DFT results

According to transition-state theory on r2SCAN+rVV10, the reaction O-H* + MoO2Cl2 → O-MoO2Cl* + HCl at a full inhibitor layer of (dimethylamino)trimethylsilane (bound by SiMe3(NMe2) + H* → SiC3H9* + C2H7N; 2.0 per nm²) on OH/NH-covered β-Si₃N₄(0001), with 6.0 OH nm⁻² and 6.0 NH nm⁻² (surface cell area 1.50 nm², p = 10 Pa) (remark: not checked against measurements; from a constrained structure, not a true saddle; the slab has a lower form; with estimated vibrations) has an Arrhenius activation energy for reaction from the adsorbed state (400 °C) of 1.08 eV, a log10 of the attempt frequency for reaction from the adsorbed state in s⁻¹ at 400 °C of 12.4, a base-10 logarithm of the unimolecular rate constant from the adsorbed state in s⁻¹ at 400 °C of 4.3 and a log10 γ (γ = reaction probability per collision) at 400 °C of -10.2. According to transition-state theory on optB88-vdW//r2SCAN+rVV10, the reaction [CHO2]* + HfCl4 → Cl* + [CHO2]HfCl3* at a full inhibitor layer of HCOOH (bound by HCOOH → CHO2* + ½ H2; 7.6 per nm²) on clean ruthenium (0001) surface (surface cell area 1.57 nm², p = 10 Pa) (remark: not checked against measurements; from a constrained structure, not a true saddle; the top may be a constrained point on the way into the layer; with estimated vibrations) has an Arrhenius activation energy for reaction from the adsorbed state (250 °C) of 0.44 eV, a base-10 logarithm of the unimolecular rate constant from the adsorbed state in s⁻¹ at 250 °C of 8.9, a log10 of the back-reaction rate constant in s⁻¹ at 250 °C of 5.7 and a lg(rf / s⁻¹) per site, reverse reaction excluded, T = 250 °C of 3.0. According to transition-state theory on optB88-vdW//r2SCAN+rVV10, the reaction Ru(tmm)(CO)3 → Ru(tmm)(CO)2* + CO* (Ru(tmm)(CO)3 = tricarbonyl(trimethylenemethane)ruthenium) at a full inhibitor layer of CF3COOH (bound by CF3COOH → C2O2F3* + ½ H2; 5.6 per nm²), less one molecule per cell, on clean (100) surface of TiN (surface cell area 1.78 nm², p = 10 Pa) (remark: not checked against measurements; from a constrained structure, not a true saddle; its electronic state is in doubt; with estimated vibrations) has an Arrhenius activation energy for reaction from the adsorbed state (250 °C) of 1.07 eV, a base-10 logarithm of the unimolecular rate constant from the adsorbed state in s⁻¹ at 250 °C of 1.0 and a lg(rf / s⁻¹) per site, reverse reaction excluded, T = 250 °C of -5.8. At the transition-state theory on ωB97M-V//r2SCAN+rVV10 level, the reaction O-H* + Ru(C6H6)(chd) → O-Ru(C6H6)(chd·H)* (Ru(C6H6)(chd) = (benzene)(1,3-cyclohexadiene)ruthenium) at a full inhibitor layer of (dimethylamino)trimethylsilane (bound by SiMe3(NMe2) + H* → SiC3H9* + C2H7N; 0.7 per nm²) on methylated amorphous SiO2 (a model of SiOCH), with 2.8 Si-CH3 and 1.4 OH per nm² (1.45 nm² cell, gas at 10 Pa) (remark: not checked against measurements; one patch of a glass that a learned potential made; the slab may have a lower form; with estimated vibrations) shows an Arrhenius activation energy for reaction from the adsorbed state (250 °C) of 1.89 eV, a base-10 logarithm of the unimolecular rate constant from the adsorbed state in s⁻¹ at 250 °C of -6.6, a log10 of the back-reaction rate constant in s⁻¹ at 250 °C of 0.2 and a lg(rf / s⁻¹) per site, reverse reaction excluded, T = 250 °C of -14.5. According to transition-state theory on optB88-vdW//r2SCAN+rVV10, the reaction [C2H3O2]* + MoOCl4 → Cl* + [C2H3O2]MoOCl3* at a full inhibitor layer of acetic acid (bound by AcOH + OH* → C2H3O2* + H2O; 5.4 per nm²) on amorphous Al₂O₃ surface bearing 7.2 OH groups per nm² (surface cell area 1.11 nm², p = 10 Pa) (remark: not checked against measurements; an unconfirmed saddle; one patch of a glass that a learned potential made; other bonds change too; the reference layer relaxed to a lower form; the slab has a lower form; with estimated vibrations) has an Arrhenius activation energy for reaction from the adsorbed state (400 °C) of 2.09 eV, a base-10 logarithm of the unimolecular rate constant from the adsorbed state in s⁻¹ at 400 °C of -2.4, a log10 of the back-reaction rate constant in s⁻¹ at 400 °C of 7.6 and a lg(rf / s⁻¹) per site, reverse reaction excluded, T = 400 °C of -8.8. At the transition-state theory on HSE06-D3(BJ)//r2SCAN+rVV10 level, the reaction Mo(CO)6 → Mo(CO)5* + CO on hydroxylated m-ZrO₂(1̄11) with 4.5 × 10¹⁴ bridging OH/cm² (surface cell area 1.33 nm², p = 10 Pa) (remark: r2SCAN+rVV10 missed its lab check on sticking probabilities) shows an Arrhenius activation energy for reaction from the adsorbed state (250 °C) of 1.06 eV, a base-10 logarithm of the unimolecular rate constant from the adsorbed state in s⁻¹ at 250 °C of 2.4, a log10 of the back-reaction rate constant in s⁻¹ at 250 °C of 5.9 and a log10 γ (γ = reaction probability per collision) at 250 °C of -7.7. At the transition-state theory on optB88-vdW//r2SCAN+rVV10 level, the reaction O-H* + Mo(PhEt)2 → O-Mo(PhEt)(PhEt·H)* (Mo(PhEt)2 = bis(ethylbenzene)molybdenum) on amorphous TiO₂ surface bearing 4.1 OH groups per nm² (surface cell area 1.46 nm², p = 10 Pa) (remark: r2SCAN+rVV10 missed its lab check on sticking probabilities; a lower path may exist; a spin crossing wasn't calculated; a structure isn't fully relaxed; an electron probably moves on adsorption; its electronic state is in doubt; one patch of a glass that a learned potential made; the adsorbed molecule is an ion; the path was followed in a higher electronic state) shows an Arrhenius activation energy for reaction from the adsorbed state (250 °C) of 1.30 eV, a base-10 logarithm of the unimolecular rate constant from the adsorbed state in s⁻¹ at 250 °C of -0.1 and a lg(rf / s⁻¹) per site, reverse reaction excluded, T = 250 °C of -0.1. At the transition-state theory on optB88-vdW//r2SCAN+rVV10 level, the reaction MoOF4 → MoOF3* + F* at a full inhibitor layer of aniline (bound by aniline → C6H6N* + ½ H2; 2.6 per nm²) on bare Mo(110) (1.54 nm² cell, gas at 10 Pa) (remark: not checked against measurements; each molecule is taken to wait as the bound ion; its electronic state is in doubt; the adsorbed precursor is ionized, so this holds only at about one per cell; the inhibitors move aside, over an unknown barrier; the top may be a constrained point on the way into the layer; with estimated vibrations) shows an Arrhenius activation energy for reaction from the adsorbed state (400 °C) of 1.23 eV, a base-10 logarithm of the unimolecular rate constant from the adsorbed state in s⁻¹ at 400 °C of 2.8 and a lg(rf / s⁻¹) per site, reverse reaction excluded, T = 400 °C of 2.3. At the transition-state theory on ωB97M-V//r2SCAN+rVV10 level, the reaction aniline → NHPh* + H* (by N-H scission, opening one of the surface's Si-Ge bonds) on Si0.5Ge0.5(100), with OH on each dimer's Si and H on its Ge, on alternate sides of the row (1.22 nm² cell, gas at 10 Pa) (remark: r2SCAN+rVV10 missed its lab check on sticking probabilities; a higher saddle may lie on the way; one random arrangement of the alloy) shows an Arrhenius activation energy for reaction from the adsorbed state (250 °C) of 0.90 eV, a base-10 logarithm of the unimolecular rate constant from the adsorbed state in s⁻¹ at 250 °C of 3.3, a log10 of the back-reaction rate constant in s⁻¹ at 250 °C of 0.3 and a lg(rf / s⁻¹) per site, reverse reaction excluded, T = 250 °C of -3.3. At the transition-state theory on optB88-vdW//r2SCAN+rVV10 level, the reaction HfCp(NMe2)3 → C11H22HfN3* + H* (by C-H scission; HfCp(NMe2)3 = (cyclopentadienyl)tris(dimethylamido)hafnium) at a full inhibitor layer of ethanethiol (bound by EtSH → C2H5S* + ½ H2; 6.1 per nm²), less one molecule per cell, on bare W(110) (1.48 nm² cell, gas at 10 Pa) (remark: not checked against measurements; with estimated vibrations) shows an Arrhenius activation energy for reaction from the adsorbed state (250 °C) of 0.63 eV, a base-10 logarithm of the unimolecular rate constant from the adsorbed state in s⁻¹ at 250 °C of 2.1 and a log10 γ (γ = reaction probability per collision) at 250 °C of -12.4. At the transition-state theory on optB88-vdW//r2SCAN+rVV10 level, the reaction Si-H* + Mo(NMe2)4 → Si-Mo(NMe2)3* + HNMe2 (Mo(NMe2)4 = tetrakis(dimethylamido)molybdenum) on Si(100)-(2×1):H with one H per dimer atom (surface cell area 1.18 nm², p = 10 Pa) (remark: r2SCAN+rVV10 missed its lab check on sticking probabilities; a higher saddle may lie on the way; an electron probably moves on adsorption) shows an Arrhenius activation energy for reaction from the adsorbed state (250 °C) of 0.75 eV and a base-10 logarithm of the unimolecular rate constant from the adsorbed state in s⁻¹ at 250 °C of 6.1. At the transition-state theory on rev-vdW-DF2//r2SCAN+rVV10 level, the reaction HfCl4 → HfCl3* + Cl* at a full inhibitor layer of acetylacetone (enol) (bound by Hacac → C5H7O2* + ½ H2; 2.7 per nm²), less one molecule per cell, on clean copper (111) surface (surface cell area 1.48 nm², p = 10 Pa) (remark: not checked against measurements; its electronic state is in doubt; with estimated vibrations) shows an Arrhenius activation energy for reaction from the adsorbed state (250 °C) of 1.11 eV, a base-10 logarithm of the unimolecular rate constant from the adsorbed state in s⁻¹ at 250 °C of 2.4 and a lg(rf / s⁻¹) per site, reverse reaction excluded, T = 250 °C of 2.4.